cubic Ni4PdS8 (space group No. 216)
functional: r²SCAN+rVV10
formation energy per atom: -0.4 eV per atom

trigonal Zn2AgAu2Ca (space group No. 164)
functional: PBEsol
formation energy per atom: -0.4 eV per atom

monoclinic Sn5PbSe6 (space group No. 12)
functional: r²SCAN+rVV10
formation energy per atom: -0.5 eV per atom

tetragonal RhCaSb2 (space group No. 129)
functional: vdW-DF3-opt1
remark: doubtful: it includes the strain energy of another functional's geometry
formation energy per atom: -0.7 eV per atom

hexagonal CuPt3Sc3Ge2 (space group No. 189)
functional: PET-MAD-S 1.6 (machine-learned potential)
formation energy per atom: -1.1 eV per atom

tetragonal Pt3NiTa8 (space group No. 89)
functional: r2SCAN
formation energy per atom: -0.4 eV per atom

hexagonal Ga4Pd2Sc3 (space group No. 174)
functional: TPSS
remark: doubtful: it includes the strain energy of another functional's geometry
formation energy per atom: -0.8 eV per atom

orthorhombic RuIr3O8 (space group No. 71)
functional: PBEsol
formation energy per atom: -0.9 eV per atom

tetragonal Cr5V3 (space group No. 123)
functional: r2SCAN
formation energy per atom: 0.1 eV per atom

tetragonal VTi2Ge2 (space group No. 127)
functional: r2SCAN
formation energy per atom: -0.6 eV per atom

rhombohedral MgSbSe3 (space group No. 148)
functional: PBEsol+D3
formation energy per atom: -0.5 eV per atom

orthorhombic CdPb2SSe2 (space group No. 44)
functional: HSE06
remark: doubtful: it includes the strain energy of another functional's geometry
formation energy per atom: -0.6 eV per atom

orthorhombic ScSe5 (space group No. 63), 2D slab, layer number N = 1
functional: rVV10
formation energy per atom: -0.5 eV per atom

monoclinic ordered BeHg0.5Zn0.5Se2 (space group No. 8)
functional: r²SCAN+D3(BJ)
formation energy per atom: -0.6 eV per atom

monoclinic Ni3Pt4Mo2 (space group No. 12)
functional: MACE-MPA-0 (machine-learned potential)
formation energy per atom: -0.2 eV per atom

tetragonal ZnScLa2 (space group No. 99)
functional: rMS-RPBEl
remark: doubtful: it includes the strain energy of another functional's geometry
formation energy per atom: -0.1 eV per atom

tetragonal Ti4CSb2 (space group No. 139)
functional: PET-OMAD-S (machine-learned potential)
formation energy per atom: -0.7 eV per atom

orthorhombic RhTiSi (space group No. 62)
functional: HSE06
remark: doubtful: it includes the strain energy of another functional's geometry
formation energy per atom: -1.1 eV per atom

In2PBi (space group I-42d)
functional: LDA
formation energy per atom: -0.1 eV per atom

tetragonal Ag2La4O (space group No. 139)
functional: r²SCAN+D4
formation energy per atom: -1.0 eV per atom

rhombohedral Sn4SbP2 (space group No. 166)
functional: HSE06
remark: doubtful: it includes the strain energy of another functional's geometry
formation energy per atom: 0.1 eV per atom

trigonal Cu2Ni3Ru (space group No. 156)
functional: r2SCAN
remark: doubtful
formation energy per atom: 0.1 eV per atom

orthorhombic Ga3Sr2 (space group No. 63)
functional: BLYP
remark: doubtful: it includes the strain energy of another functional's geometry
formation energy per atom: -0.6 eV per atom

monoclinic Pt2TaSe3Te3 (space group No. 8)
functional: MACE-MPA-0 (machine-learned potential)
formation energy per atom: -0.4 eV per atom

monoclinic TaSc2BC (space group No. 5)
functional: HSE06
formation energy per atom: -0.5 eV per atom

tetragonal RbClF (space group No. 139)
functional: vdW-DF-cx
formation energy per atom: -2.1 eV per atom

AgTaSe2S (space group Cmc21)
functional: LDA
remark: doubtful: it includes the strain energy of another functional's geometry
formation energy per atom: -0.6 eV per atom

orthorhombic ordered Ba0.25Sr0.75O (space group No. 38)
functional: HSE06
remark: doubtful: two programs disagree under PBEsol
formation energy per atom: -2.6 eV per atom

Zr2Cu3Al (space group Fmmm)
functional: r²SCAN-L
remark: doubtful: it includes the strain energy of another functional's geometry
formation energy per atom: -0.2 eV per atom

Ni3Sn2In (space group Cmcm)
functional: SevenNet-l3i5 (machine-learned potential)
formation energy per atom: -0.2 eV per atom

CuAgGa4As2Te4 (space group C222)
functional: MS2
remark: doubtful: it includes the strain energy of another functional's geometry
formation energy per atom: -0.3 eV per atom

monoclinic MgCa5Te6 (space group No. 12)
functional: PBEsol
formation energy per atom: -1.5 eV per atom